{"formula": "Al2NP", "sg": "P-4m2", "case": "on the lattice of Ga2NP", "xc": "PBE+D3(BJ)", "bulk modulus [GPa]": 94}
{"formula": "lanthanum silver cobalt oxide La4AgCoO8", "sg": "Cmmm", "xc": "PBE+U", "lattice constant a [Å]": 5.631, "lattice constant b [Å]": 12.84, "lattice constant c [Å]": 5.673}
{"formula": "defect chalcopyrite Ga2Se4Zn", "case": "-1% biaxial strain parallel to (001)", "expt.": "unstrained Ga2Se4Zn (defect chalcopyrite, I-4): band gap = 2.2 eV (298 K, approximate)", "xc": "DFT (PBE)", "calculated smallest direct gap [eV]": 1.567}
{"formula": "GeMgN2", "sg": "R-3m", "xc": "PET-OMat-S (machine-learned potential)", "shear modulus (Hill average) [GPa]": 139.9, "Young's modulus (Hill average) [GPa]": 336.6, "energy relative to the Pna21 structure [meV/atom]": 248.6, "Poisson's ratio (Hill average)": 0.203, "longitudinal speed of sound in a polycrystal [km/s]": 8.383, "transverse speed of sound in a polycrystal [km/s]": 5.116}